Computed values

With DFT-r2SCAN, we obtain for Sr2ZrRh4Sb3 in P-4m2 a unscreened plasma energy of free electrons of 2.47 eV, a least unscreened plasma energy over polarisations of 2.21 eV, a lowest plasmon of 13.97 eV, a sunlight absorbed by an opaque piece of 51 %, a daylight through a 10 nm film of 34 % and a width of hyperbolic range of 0.00 eV.
Calculations on ZnPO3F in P-1 with DFT-HSE06 yield a calculated band gap of 6.18 eV.
Calculations on LaCrTaO6 in P-31c with DFT-HSE06 yield a calculated band gap of 2.26 eV.
With r2SCAN shifted to the HSE06 gap, we obtain for CsZnBP2O8 in P-1 an onset of direct absorption at 1 per μm of 7.53 eV, a calculated onset above band gap of 0.51 eV, an onset of direct absorption at 10 per μm of 8.42 eV, a direct absorption at 589 nm of 0.00 per μm and an efficiency of an ideal solar cell 0.5 μm thick by direct absorption of 0.0 %.
Calculations on Sr3ZnGa in Cmcm with r2SCAN+rVV10 yield a permittivity at 633 nm (ε1) of -8.5 and a permittivity at 633 nm (ε2) of 11.
Calculations on Cs2TaBr4F2 in C2/m with r2SCAN+rVV10 yield an electrons per atom (filled shells, Cs 5p) of 6.0, a band centre from the valence band top (filled shells, Cs 5p) of -8.67 eV, an electrons per atom (filled shells, Ta 5d) of 2.9, a band centre from the valence band top (filled shells, Ta 5d) of -4.23 eV, an electrons per atom (filled shells, Br 4p) of 5.5 and a band centre from the valence band top (filled shells, Br 4p) of -3.45 eV.
With DFT-r2SCAN, we obtain for PaSc3Tc3 in R3m a calculated band gap of 0.00 eV.
Calculations on C12H14F3NO4SSn in P-1 with r2SCAN+rVV10 yield a mean Bader charge (N) of -1.33 e, a mean Bader charge (H) of 0.03 e, a mean Bader charge (Sn) of 1.44 e, a mean Bader charge (C) of 0.28 e, a mean Bader charge (O) of -1.36 e and a mean Bader charge (S) of 3.47 e.
Calculations on SrBe2Si2O7 in Pmn2_1 with DFT-r2SCAN yield a mean electron effective mass of 0.47 electron masses.
With DFT-HSE06, we obtain for CsNiSbCl6 in P312 a sizes of the largest moments within atomic spheres (Ni) of 1.70 μB.
Calculations on Cs2NiAtO6 in C2/m with r2SCAN+U yield an electron density of states mass of 12 m_e, an effective density of conduction states at 300 K of 1.1e+21 per cm³, a distance to the next conduction band of its spin of 0.20 eV, a hole mass of 23 m_e, a hole density of states mass of 19 m_e and an effective density of valence states at 300 K of 2.1e+21 per cm³.
With r2SCAN+U, we obtain for YAcPuO6 in P-31c a nearest neighbours (Pu–O) of 2.07 Å, a nearest neighbours (Y–O) of 2.26 Å and a nearest neighbours (Ac–O) of 2.56 Å.
With r2SCAN+U, we obtain for Ba3Fe2GaO9 in P-3m1 a unscreened plasma energy of free electrons of 1.72 eV, a least unscreened plasma energy over polarisations of 1.56 eV, a sunlight absorbed by an opaque piece of 66 %, a daylight through a 10 nm film of 68 %, a width of hyperbolic range of 0.00 eV and a mean interband ε2 from 800 to 2500 nm of 11.
With r2SCAN+rVV10, we obtain for TlLaZnSe3 in Cmcm a mean electron effective mass of 0.40 electron masses.
Calculations on BaAu2GaSn in P4/nmm with DFT-r2SCAN yield a plasma frequency of 4.59 eV, a rms Fermi velocity of 6.47 ×10⁵ m/s, a resistivity times mean free path of 16.1 ×10⁻¹⁶ Ω m², a lowest plasma frequency of 3.86 eV, a highest plasma frequency of 4.92 eV and a resistivity times mean free path along best axis of 13.3 ×10⁻¹⁶ Ω m².
Calculations on LaNiZn11 in C2/m with DFT-r2SCAN yield an interband ε2 (3 eV) of 14 and an interband ε2 (5 eV) of 6.4.